Simulation summary

| Crystal | Case | Functional | Remark | Result |
|---|---|---|---|---|
| (101) surface of α-cristobalite SiO2 with a single-silanol density of 4.9 nm⁻² | N atom (in C4H13N2Si; bonded to 2 C and Si) of the adsorbed product of the step O-H* + SiH(NMe2)3 → O-SiH(NMe2)2* + HNMe2, adsorbed at a surface density of 0.61 × 10¹⁴ per cm² | HSE06 ΔSCF on r2SCAN+rVV10 geometries | not checked against measurements; the product may have lower forms | ΔBE(N 1s) vs. N bonded to 2 C and Si in SiH(NMe2)3(g) 0.50 eV |
| loss of one H atom from adsorbed CH3C(C)CH2 to the Mo(110) surface, leaving CH3C(C)CH* and H* | - | optB88-vdW//rev-vdW-DF2 | the same calculation in rev-vdW-DF2 missed its lab check | activation energy (Ea) relative to the adsorbed reactant state 0.48 eV |
| 180° domain wall on the (010) plane of Pca2_1 ZrO2 | with the tetragonal pattern reversed and the polar layers shifted by half a cell, strained across the polar axis by 0% along a and -1.5% along b | HSE06 on r2SCAN+rVV10 geometries | not checked against measurements | computed E_gap (of a single domain, on the supercell's k-mesh) 5.50 eV; computed E_gap (with the walls, on the supercell's k-mesh) 4.95 eV; VBM shift relative to a single domain 0.45 eV; ΔE_CBM (vs. single domain) -0.10 eV |
| SF5⁺ formation from an isolated S2F10 molecule (e⁻ + S2F10 → SF5 + SF5⁺ + 2e⁻) | parent molecule: disulfur decafluoride | r2SCAN-D4//ωB97X-D3(BJ) | not checked against measurements | thermochemical onset at 0 K 11.21 eV |